Relaxed structures from a DFT study of Ge on Hf's site near the interface of amorphous HfO2 on amorphous InGaZn4O7

They can include metastable forms and reference structures, such as a clean host or a free molecule. Learned potentials proposed many of the starting structures, and made any amorphous part.

A periodic cell (Ga11GeHf39In11O157Zn44, charge +2), relaxed in r2SCAN:
263
Lattice="11 0 0 0 11 0 0 0 26.5684" pbc="T T T"
O 4.369 8.587 0.134
O 10.942 7.114 0.555
O 2.929 6.451 0.651
In 1.531 2.49 0.833
O 6.756 8.965 0.931
O 9.713 9.499 0.867
Zn 7.333 7.11 1.131
Zn 0.167 10.779 1.055
O 6.169 5.551 1.322
Zn 5.898 1.784 1.442
O 1.294 4.447 1.46
Zn 2.848 8.353 1.456
O 1.846 9.945 1.539
O 5.165 10.969 1.549
In 7.985 10.509 1.587
O 10.887 1.573 1.999
Zn 4.42 6.015 1.969
Zn 3.322 0.032 2.184
Zn 10.183 7.938 2.183
O 7.815 1.442 2.305
O 2.652 1.85 2.474
Zn 5.536 9.14 2.543
O 5.423 3.236 2.595
O 8.921 4.128 2.647
Ga 9.323 2.363 2.74
Zn 6.948 4.362 2.683
O 8.438 7.258 2.781
O 4.232 7.797 2.871
Zn 1.478 5.165 3.203
O 3.455 5.416 3.608
O 0.135 6.513 3.644
O 7.059 9.958 3.586
Zn 0.997 1.839 3.706
In 3.751 3.214 3.74
O 10.264 9.175 3.913
O 4.017 10.567 4.032
In 9.075 5.701 4.1
Zn 5.811 0.252 4.381
O 1.733 3.521 4.434
Zn 8.219 8.667 4.417
O 9.978 1.884 4.488
O 7.125 4.88 4.609
Ga 3.623 7.045 4.598
O 2.203 8.357 4.583
Zn 10.148 10.949 4.696
Ga 0.418 7.961 4.765
O 5.046 2.063 5.037
O 1.29 0.303 5.094
Ga 2.75 10.032 5.179
Zn 6.387 3.366 5.449
O 8.295 7.2 5.661
O 5.061 7.387 5.703
O 10.077 4.96 5.848
Zn 1.071 4.686 5.903
Zn 9.585 3.066 6.076
Zn 6.549 6.152 6.055
O 8.935 10.441 6.12
O 2.396 6.101 6.255
O 6.032 10.851 6.391
Ga 1.212 1.346 6.644
O 0.117 7.953 6.58
O 7.793 2.435 6.732
Zn 5.388 8.993 6.713
Zn 4.699 1.306 6.77
Ga 7.707 0.522 6.941
O 0.472 2.982 6.922
O 5.397 4.524 6.863
O 3.294 9.493 6.904
In 9.496 6.572 7.294
Zn 10.202 9.575 7.347
O 2.883 1.144 7.42
Zn 3.745 5.308 7.423
Zn 2.026 7.688 7.532
O 0.208 0.247 7.748
O 7.679 5.529 7.974
O 6.375 8.361 8.332
In 6.644 3.66 8.385
O 5.278 2.04 8.497
Ga 2.674 10.473 8.483
Zn 0.679 3.898 8.691
O 10.729 5.59 8.71
O 7.731 0.284 8.761
O 2.643 4.157 8.847
O 3.554 6.915 8.816
O 9.418 8.403 8.751
O 1.543 9.053 8.922
Zn 3.361 2.375 9.174
Zn 4.654 8.402 9.412
Ga 0.281 0.935 9.463
Zn 5.792 0.566 9.615
In 6.743 6.492 9.559
O 4.234 10.29 9.599
O 10.698 2.612 9.792
In 7.718 9.36 9.794
O 2.083 0.812 9.867
O 5.394 4.911 10.025
In 10.935 8.941 10.277
Zn 8.305 1.359 10.435
O 7.417 3.126 10.402
In 3.348 5.524 10.381
Ga 10.263 5.936 10.418
O 10.15 10.9 10.427
O 6.068 8.033 10.84
O 8.424 6.15 10.863
O 4.129 2.137 11.026
O 6.938 0.011 11.121
O 0.51 7.117 11.112
Zn 5.633 3.382 11.339
In 3.392 0.05 11.524
O 8.947 8.879 11.498
Zn 8.399 4.31 11.628
Zn 10.678 2.692 11.732
O 10.406 4.594 11.704
O 1.672 9.815 11.926
O 2.305 4.671 12.003
O 3.768 6.896 12.113
Zn 2.127 7.964 12.067
O 9.115 1.596 12.342
Zn 9.4 10.62 12.266
Zn 2.848 2.785 12.351
Zn 8.316 7.392 12.531
Ga 5.211 8.002 12.543
O 4.737 9.792 12.621
O 1.1 1.805 12.739
Zn 0.621 5.583 12.913
Zn 6.425 10.798 12.974
O 5.164 4.031 13.158
O 6.556 7.058 13.425
O 3.71 1.015 13.479
Zn 3.549 5.253 13.533
O 8.22 4.089 13.557
Zn 1.058 10.621 13.616
O 1.433 7.238 13.727
O 6.554 1.63 13.837
Ga 8.298 2.255 13.911
O 9.564 6.633 13.854
O 10.216 9.937 13.895
Zn 6.504 5.104 13.966
O 0.793 1.662 14.202
O 2.925 3.365 14.287
O 7.207 9.596 14.322
Zn 10.726 8.076 14.387
O 0.13 4.378 14.561
Zn 4.081 10.324 14.629
Hf 4.822 2.263 14.684
O 4.516 8.276 14.736
Ge 1.355 3.227 15.025
O 2.135 9.912 15.042
O 9.273 1.443 15.247
Hf 9.279 5.209 15.284
O 3.078 5.776 15.439
Hf 2.62 7.71 15.36
Hf 8.79 10.292 15.445
Hf 6.551 7.867 15.53
O 7.295 5.901 15.596
O 4.791 0.711 16.023
O 5.06 3.784 16.044
O 8.179 3.711 16.172
O 0.685 7.867 16.163
O 8.509 8.328 16.158
O 7.557 0.371 16.641
O 10.384 9.978 16.637
O 1.764 3.376 16.706
O 9.785 5.968 17.034
O 5.336 6.517 16.985
Hf 1.378 10.05 17.014
O 5.904 9.069 17.051
Hf 8.702 2.044 17.232
Hf 3.42 4.734 17.195
O 2.959 8.701 17.165
Hf 6.613 4.701 17.355
Hf 10.155 7.909 17.524
Hf 5.823 0.063 17.698
O 1.784 0.821 17.674
O 10.218 3.494 18.022
Hf 4.521 7.901 18.204
O 10.088 0.999 18.343
O 7.22 2.855 18.322
O 2.993 6.278 18.412
Hf 0.807 2.327 18.505
O 4.908 4.307 18.515
O 7.683 5.812 18.691
O 0.538 9.157 18.691
O 8.82 8.647 18.95
O 4.665 9.89 18.975
O 7.4 0.275 19.096
O 2.294 3.824 19.08
O 5.048 1.501 19.199
Hf 9.54 5.096 19.184
O 0.128 6.601 19.159
Hf 9.247 10.614 19.639
O 5.626 7.417 19.86
Hf 4.162 3.255 20.086
Hf 1.752 5.656 20.115
Hf 7.652 7.703 20.331
Hf 7.169 2.017 20.36
O 8.627 3.62 20.381
O 0.587 2.003 20.479
O 2.366 10.458 20.544
Hf 4.357 0.013 20.581
Hf 1.127 8.898 20.556
O 2.657 7.538 20.736
O 10.907 4.63 20.764
O 8.926 1.135 20.905
O 8.922 6.372 20.952
O 5.857 3.446 21.112
O 10.805 10.381 21.053
O 3.327 1.73 21.177
O 3.436 4.886 21.227
O 8.29 9.523 21.3
O 6.121 0.561 21.486
Hf 9.975 2.755 21.598
Hf 4.665 7.388 21.713
Hf 1.571 0.837 21.89
O 4.683 9.457 21.887
O 10.92 7.941 22.055
O 6.68 7.989 22.191
O 1.339 5.86 22.351
Hf 10.141 5.898 22.519
O 5.702 5.882 22.622
O 7.799 2.562 22.681
Hf 6.56 10.043 22.747
O 1.593 3.064 22.877
O 1.561 9.669 22.922
Hf 9.874 9.882 22.886
O 10.802 1.119 22.994
Hf 6.469 4.077 23.005
O 10.228 3.937 23.243
Hf 2.802 4.523 23.163
O 3.558 7.324 23.391
O 8.223 5.492 23.473
Hf 1.517 7.648 23.466
O 4.549 3.459 23.628
O 8.255 10.897 23.569
O 2.49 0.883 23.739
O 8.819 8.275 23.795
Hf 7.081 7.092 24.133
O 5.69 0.594 24.257
O 10.914 6.714 24.485
O 6.041 8.906 24.522
Hf 0.41 2.461 24.553
Hf 7.698 1.503 24.675
O 10.771 9.686 24.749
O 2.397 5.67 24.823
Hf 4.057 1.847 24.875
Zn 9.057 4.17 24.947
O 7.122 3.568 24.996
Hf 1.837 10.409 24.968
O 9.476 2.087 25.174
O 5.576 6.098 25.251
O 2.115 8.404 25.273
O 2.329 2.932 25.489
Hf 3.88 7.133 25.478
Hf 9.833 8.108 25.664
O 3.623 0.02 25.831
O 10.907 4.123 25.753
O 8.171 7.01 25.927
O 0.821 0.872 26.025
Hf 5.525 10.166 26.109
O 7.248 0.388 26.332
Zn 5.867 4.394 26.305
O 5.044 2.608 26.417
Hf 1.062 5.631 26.414

A periodic cell (Ga11GeHf39In11O157Zn44, charge +1, net moment 1 μB), relaxed in r2SCAN:
263
Lattice="11 0 0 0 11 0 0 0 26.5684" pbc="T T T"
O 4.395 8.617 0.119
O 10.951 7.112 0.554
O 2.951 6.485 0.668
In 1.424 2.526 0.858
O 6.748 8.96 0.939
O 9.707 9.477 0.89
Zn 0.112 10.796 1.044
Zn 7.344 7.11 1.128
O 1.889 9.994 1.238
O 6.166 5.559 1.327
Zn 5.93 1.784 1.45
O 1.289 4.488 1.476
Zn 2.868 8.379 1.455
O 5.176 10.994 1.498
In 7.987 10.473 1.633
O 10.823 1.563 2.021
Zn 4.412 6.01 1.989
Zn 3.315 0.067 2.087
Zn 10.14 7.901 2.191
O 7.771 1.423 2.321
O 2.6 1.843 2.463
O 5.343 3.258 2.511
Zn 5.524 9.126 2.541
O 8.864 4.109 2.68
Zn 6.892 4.357 2.714
Ga 9.269 2.348 2.798
O 8.405 7.239 2.785
O 4.207 7.798 2.872
Zn 1.454 5.174 3.228
O 3.443 5.403 3.612
O 0.091 6.498 3.633
O 7.031 9.939 3.593
Zn 0.962 1.829 3.714
In 3.712 3.199 3.736
O 10.246 9.171 3.9
O 3.97 10.562 3.942
In 9.012 5.706 4.128
Zn 5.763 0.229 4.371
O 1.698 3.518 4.422
O 9.942 1.856 4.521
O 2.17 8.347 4.542
O 7.053 4.859 4.621
Ga 3.591 7.024 4.623
Zn 8.208 8.739 4.565
Ga 0.384 7.943 4.751
Zn 10.145 10.922 4.758
O 5.028 2.056 4.999
O 1.26 0.278 5.056
Ga 2.739 10.023 5.139
Zn 6.377 3.335 5.508
O 8.239 7.17 5.678
O 5.041 7.367 5.699
O 10.026 4.944 5.85
Zn 1.028 4.69 5.906
Zn 9.557 3.049 6.121
Zn 6.499 6.12 6.108
O 8.861 10.307 6.088
O 2.385 6.09 6.237
O 5.997 10.829 6.355
O 0.062 7.881 6.545
Ga 1.176 1.345 6.609
O 7.764 2.386 6.723
Zn 5.361 8.964 6.748
Zn 4.689 1.3 6.76
O 3.309 9.466 6.842
Ga 7.685 0.462 6.926
O 0.474 3 6.894
O 5.326 4.476 6.88
O 2.854 1.1 7.313
In 9.439 6.551 7.332
Zn 10.253 9.529 7.385
Zn 3.691 5.287 7.475
Zn 1.989 7.66 7.51
O 10.988 0.354 7.614
O 7.594 5.506 7.979
In 6.548 3.64 8.443
O 6.342 8.332 8.355
Ga 2.665 10.449 8.418
O 5.21 1.994 8.51
O 7.665 0.254 8.736
Zn 0.617 3.841 8.701
O 10.635 5.505 8.718
O 9.401 8.349 8.743
O 1.361 9.131 8.678
O 3.476 6.916 8.848
O 2.582 4.14 8.866
Zn 3.295 2.346 9.197
Ga 0.174 0.908 9.377
Zn 4.637 8.382 9.461
In 6.732 6.458 9.62
O 4.145 10.254 9.591
Zn 5.699 0.515 9.666
O 1.991 0.783 9.701
O 10.569 2.573 9.748
In 7.748 9.344 9.795
O 5.331 4.888 10.031
In 10.989 8.896 10.3
O 10.051 10.825 10.301
Zn 8.273 1.355 10.382
O 7.332 3.102 10.431
In 3.276 5.498 10.419
Ga 10.279 5.843 10.462
O 8.43 6.072 10.897
O 6.07 8.011 10.867
O 4.022 2.105 11.04
O 0.576 7.013 11.005
O 6.926 10.974 11.097
Zn 5.528 3.338 11.374
In 3.102 0.064 11.542
O 8.971 8.818 11.513
Zn 8.421 4.215 11.643
Zn 10.823 2.564 11.719
O 1.566 9.63 11.706
O 10.431 4.485 11.752
O 2.289 4.621 12.079
O 3.778 6.84 12.125
Zn 2.126 7.88 12.06
Zn 9.444 10.617 12.183
O 9.103 1.604 12.265
O 1.198 1.474 12.44
Zn 2.694 2.713 12.453
Zn 8.31 7.33 12.542
O 4.622 9.781 12.535
Ga 5.174 8.005 12.559
Zn 6.302 10.805 12.912
Zn 0.614 5.428 13.041
O 5.123 4.022 13.194
O 6.532 7.043 13.445
O 3.755 1.012 13.489
O 8.203 4.111 13.59
Zn 3.519 5.223 13.565
O 1.402 7.169 13.71
O 6.519 1.63 13.777
Ga 8.258 2.264 13.807
O 10.223 10.039 13.848
Zn 0.911 0.196 13.859
O 9.617 6.621 13.875
Zn 6.491 5.08 14.034
Zn 10.759 8.181 14.212
O 7.133 9.613 14.277
O 2.843 3.271 14.434
Zn 4.047 10.339 14.563
Hf 4.805 2.276 14.677
O 0.126 4.175 14.739
O 4.507 8.332 14.731
O 2.089 9.941 14.915
O 9.209 1.479 15.153
Ge 1.354 3.021 15.348
Hf 2.544 7.837 15.33
Hf 8.732 10.357 15.335
Hf 9.359 5.241 15.35
O 3.129 5.896 15.387
Hf 6.532 7.887 15.501
O 0.949 1.336 15.555
O 7.341 5.941 15.642
O 5.173 3.871 15.998
O 4.784 0.765 16.057
O 0.629 7.933 16.072
O 8.487 8.399 16.111
O 8.256 3.783 16.239
O 10.325 10.092 16.535
O 7.566 0.419 16.618
O 1.919 3.574 16.936
Hf 1.333 10.394 16.881
O 5.307 6.525 16.995
O 5.888 9.096 17.022
Hf 3.555 4.886 17.097
O 9.839 6.061 17.121
O 2.874 8.841 17.149
Hf 8.781 2.058 17.172
Hf 6.663 4.709 17.37
Hf 10.13 8.082 17.401
Hf 5.843 0.089 17.674
O 1.961 0.836 18.042
O 10.275 3.553 18.071
Hf 4.462 7.981 18.16
O 10.148 1.05 18.332
O 7.265 2.82 18.285
O 3.017 6.313 18.411
O 4.933 4.279 18.513
Hf 0.9 2.394 18.594
O 0.417 9.4 18.566
O 7.698 5.842 18.749
O 8.821 8.663 18.931
O 4.681 9.915 18.954
O 7.443 0.238 19.07
O 5.095 1.516 19.232
Hf 9.584 5.145 19.203
O 0.296 6.848 19.344
O 2.289 3.807 19.384
Hf 9.321 10.625 19.593
O 5.623 7.458 19.808
Hf 4.185 3.248 20.09
Hf 1.829 5.686 20.163
Hf 7.189 1.988 20.276
Hf 7.667 7.686 20.276
Hf 1.053 8.779 20.344
O 8.636 3.637 20.363
O 0.594 1.995 20.554
O 2.379 10.328 20.573
Hf 4.35 10.977 20.578
O 2.695 7.6 20.747
O 10.926 4.686 20.763
O 8.943 1.127 20.875
O 8.953 6.396 20.985
O 10.86 10.336 21.043
O 5.904 3.401 21.129
O 3.331 1.673 21.207
O 3.641 5.081 21.216
O 8.336 9.513 21.294
O 6.153 0.536 21.457
Hf 9.965 2.748 21.6
Hf 4.699 7.337 21.654
Hf 1.574 0.718 21.861
O 4.714 9.427 21.884
O 10.97 7.972 22.047
O 6.71 7.965 22.145
O 1.408 5.903 22.341
Hf 10.223 5.915 22.514
O 7.919 2.559 22.729
O 5.803 5.867 22.651
Hf 6.614 10.018 22.681
Hf 9.925 9.828 22.866
O 10.84 1.166 22.973
O 1.801 3.249 22.996
Hf 6.543 4.041 22.973
O 1.567 9.75 23.043
O 10.348 3.945 23.218
Hf 3.002 4.701 23.161
O 3.604 7.234 23.372
Hf 1.585 7.722 23.416
O 8.293 5.417 23.54
O 4.649 3.474 23.643
O 8.306 10.847 23.571
O 8.887 8.191 23.742
O 2.372 0.97 23.815
Hf 7.114 7.076 24.093
O 5.754 0.615 24.246
Hf 0.581 2.474 24.491
O 0.008 6.729 24.474
O 6.102 8.895 24.495
Hf 7.764 1.438 24.673
Hf 4.048 1.853 24.81
O 10.752 9.69 24.788
Zn 9.148 4.097 24.884
O 2.501 5.631 24.893
O 7.152 3.514 25.027
O 9.536 2.146 25.132
Hf 1.835 10.415 25.086
O 5.613 6.106 25.254
O 2.161 8.387 25.252
Hf 3.913 7.144 25.489
O 2.46 2.873 25.637
O 0.026 4.091 25.744
Hf 9.862 8.083 25.655
O 3.695 0.033 25.761
O 8.173 7.033 25.918
O 0.785 0.91 26.041
Hf 5.582 10.165 26.073
O 7.332 0.34 26.328
Zn 5.932 4.444 26.294
O 5.219 2.617 26.358
Hf 1.109 5.653 26.412

A periodic cell (Ga11GeHf39In11O157Zn44, charge +2), relaxed in r2SCAN:
263
Lattice="11 0 0 0 11 0 0 0 26.5684" pbc="T T T"
O 4.404 8.595 0.122
O 2.97 6.46 0.62
O 10.984 7.121 0.571
In 1.532 2.513 0.838
O 6.778 8.979 0.93
O 9.728 9.502 0.89
Zn 0.175 10.795 1.04
Zn 7.342 7.122 1.137
O 6.173 5.566 1.314
Zn 2.861 8.368 1.41
Zn 5.897 1.802 1.456
O 1.334 4.476 1.46
O 1.859 9.959 1.514
In 7.999 10.523 1.598
O 5.173 10.983 1.553
O 10.88 1.59 1.999
Zn 4.416 6.011 1.963
Zn 3.325 0.046 2.181
Zn 10.19 7.935 2.198
O 7.807 1.456 2.316
O 2.642 1.86 2.485
Zn 5.545 9.15 2.523
O 5.395 3.266 2.589
Ga 9.316 2.378 2.744
O 8.904 4.142 2.663
Zn 6.931 4.375 2.688
O 8.436 7.269 2.791
O 4.235 7.813 2.852
Zn 1.462 5.175 3.217
O 3.442 5.439 3.616
O 7.05 9.967 3.59
Zn 0.988 1.849 3.71
In 3.733 3.232 3.749
O 0.115 6.512 3.665
O 10.258 9.175 3.929
O 3.991 10.576 4.036
In 9.048 5.713 4.118
Zn 5.789 0.244 4.385
Zn 8.207 8.68 4.431
O 9.966 1.895 4.493
O 1.714 3.532 4.453
O 7.092 4.896 4.618
Ga 3.633 7.085 4.563
O 2.188 8.358 4.59
Zn 10.132 10.957 4.687
Ga 0.404 7.956 4.787
O 5.032 2.067 5.029
O 1.259 0.308 5.101
Ga 2.723 10.042 5.181
Zn 6.362 3.377 5.453
O 8.263 7.209 5.676
O 5.03 7.397 5.719
Zn 1.03 4.684 5.93
O 10.036 4.964 5.87
Zn 9.549 3.07 6.08
Zn 6.517 6.16 6.075
O 8.892 10.453 6.097
O 2.329 6.097 6.301
O 5.997 10.853 6.403
O 0.076 7.96 6.597
Ga 1.166 1.35 6.653
O 7.757 2.446 6.735
Zn 5.348 8.997 6.749
Zn 4.66 1.317 6.757
Ga 7.674 0.534 6.931
O 5.344 4.524 6.866
O 3.265 9.498 6.905
O 0.425 2.984 6.956
In 9.448 6.569 7.319
Zn 10.149 9.588 7.325
O 2.846 1.151 7.404
Zn 3.704 5.325 7.431
Zn 1.988 7.682 7.546
O 0.143 0.267 7.755
O 7.605 5.555 7.992
In 6.584 3.679 8.395
O 6.321 8.361 8.381
O 5.231 2.049 8.49
Ga 2.648 10.472 8.475
Zn 0.625 3.886 8.732
O 10.645 5.558 8.748
O 9.349 8.413 8.725
O 7.715 0.295 8.751
O 3.516 6.914 8.839
O 2.589 4.168 8.882
O 1.516 9.054 8.928
Zn 3.31 2.379 9.163
Ga 0.252 0.934 9.481
Zn 4.606 8.391 9.469
Zn 5.77 0.567 9.576
In 6.688 6.499 9.611
O 4.215 10.289 9.586
O 2.058 0.799 9.835
In 7.671 9.367 9.813
O 10.766 2.61 9.94
O 5.332 4.924 10.072
In 10.857 8.909 10.217
Zn 8.267 1.38 10.407
O 7.343 3.136 10.399
In 3.28 5.518 10.398
O 10.128 10.866 10.414
Ga 10.244 5.913 10.473
O 8.394 6.148 10.875
O 6.027 8.056 10.912
O 4.042 2.149 11.018
O 6.898 0.014 11.095
O 0.516 7.123 11.058
Zn 5.556 3.365 11.361
In 3.386 0.087 11.484
O 8.904 8.868 11.511
Zn 8.361 4.304 11.618
O 10.38 4.591 11.775
Zn 10.748 2.683 11.902
Zn 2.045 8.066 12.027
O 1.669 9.938 11.979
O 2.271 4.61 12.115
O 3.695 6.973 12.058
O 9.074 1.618 12.248
Zn 9.402 10.625 12.247
Zn 2.778 2.767 12.45
Zn 8.229 7.371 12.539
Ga 5.152 8.05 12.625
O 4.691 9.889 12.662
Zn 0.581 5.566 13.024
Zn 6.433 10.798 12.953
O 4.95 3.997 13.166
O 0.946 1.993 13.366
Zn 3.556 5.397 13.413
O 3.532 1.2 13.465
O 8.087 4.101 13.529
O 6.472 6.987 13.465
Zn 1.06 10.901 13.613
O 6.404 1.649 13.723
O 1.389 7.294 13.675
Ga 8.15 2.257 13.773
O 9.576 6.665 13.81
O 10.265 10.003 13.864
Zn 6.377 4.991 14.117
Zn 10.712 8.149 14.316
O 7.198 9.566 14.286
O 0.132 4.367 14.644
Zn 4.095 10.362 14.637
Hf 4.714 2.275 14.73
O 4.516 8.34 14.679
O 9.133 1.343 14.992
Ge 1.049 2.885 14.98
O 2.124 10.043 15.029
O 2.779 3.227 15.228
O 3.144 5.924 15.215
Hf 9.315 5.276 15.28
Hf 2.575 7.841 15.28
Hf 8.792 10.261 15.393
Hf 6.565 7.827 15.53
O 7.337 5.891 15.661
O 5.35 3.912 15.847
O 4.861 0.691 15.985
O 8.349 3.697 16.11
O 0.682 7.894 16.115
O 8.524 8.296 16.123
O 0.311 2.021 16.287
O 10.383 9.993 16.612
O 7.71 0.346 16.715
Hf 3.727 4.923 16.874
O 5.246 6.53 16.892
Hf 9.011 2.023 17.02
O 9.829 5.982 17.045
O 5.928 9.04 17.046
Hf 1.384 10.127 17.033
O 2.938 8.719 17.132
Hf 6.803 4.556 17.384
Hf 10.177 7.931 17.5
Hf 5.925 0.031 17.697
O 2.238 3.647 17.693
O 2.009 0.679 17.983
O 7.43 2.735 18.224
O 10.246 3.51 18.17
Hf 4.492 7.914 18.199
O 10.119 0.926 18.392
O 5.001 4.216 18.37
O 3.069 6.199 18.372
Hf 0.801 2.186 18.471
O 7.71 5.763 18.692
O 0.546 9.18 18.687
O 8.838 8.616 18.943
O 4.66 9.902 18.938
O 7.363 0.124 19.179
O 5.157 1.505 19.161
O 2.193 3.759 19.169
Hf 9.591 5.099 19.22
O 0.177 6.638 19.16
Hf 9.251 10.573 19.655
O 5.653 7.437 19.831
Hf 4.274 3.255 20.01
Hf 1.787 5.757 20.09
Hf 7.217 1.989 20.283
Hf 7.672 7.717 20.344
O 8.617 3.646 20.422
Hf 4.391 0.034 20.548
O 0.564 2.009 20.506
Hf 1.146 8.935 20.559
O 2.41 10.456 20.624
O 2.719 7.577 20.651
O 10.921 4.683 20.818
O 8.935 1.133 20.89
O 8.939 6.395 20.964
O 3.357 1.768 21.085
O 5.914 3.439 21.064
O 3.424 4.822 21.133
O 10.821 10.387 21.065
O 8.329 9.509 21.327
O 6.132 0.603 21.494
Hf 9.964 2.76 21.609
Hf 4.706 7.429 21.698
Hf 1.603 0.891 21.881
O 4.731 9.489 21.861
O 10.958 7.937 22.053
O 6.699 7.998 22.205
O 1.417 5.905 22.323
Hf 10.182 5.901 22.504
O 5.685 5.864 22.554
O 7.85 2.569 22.711
Hf 6.584 10.081 22.748
O 1.65 3.075 22.884
Hf 9.924 9.892 22.914
O 10.839 1.129 23.015
Hf 6.52 4.088 22.981
O 1.537 9.673 22.956
Hf 2.862 4.535 23.109
O 10.27 3.947 23.262
O 8.239 5.506 23.45
O 3.589 7.383 23.368
Hf 1.54 7.657 23.486
O 4.596 3.459 23.604
O 8.294 10.91 23.574
O 2.546 0.882 23.722
O 8.866 8.282 23.815
Hf 7.13 7.114 24.141
O 5.728 0.6 24.259
O 10.954 6.713 24.502
O 6.071 8.921 24.52
Hf 0.442 2.485 24.556
Hf 7.734 1.52 24.682
O 2.446 5.682 24.785
O 10.79 9.703 24.794
Hf 4.085 1.866 24.87
O 7.156 3.595 24.989
Zn 9.09 4.18 24.951
Hf 1.866 10.427 24.971
O 9.509 2.104 25.192
O 5.616 6.107 25.218
O 2.148 8.419 25.287
Hf 3.926 7.151 25.449
O 2.364 2.935 25.502
Hf 9.868 8.115 25.689
O 3.655 0.037 25.828
O 10.944 4.134 25.771
O 8.2 7.017 25.939
O 0.849 0.891 26.025
Hf 5.555 10.186 26.103
O 7.278 0.396 26.337
Zn 5.899 4.408 26.293
O 5.089 2.617 26.407
Hf 1.108 5.65 26.396
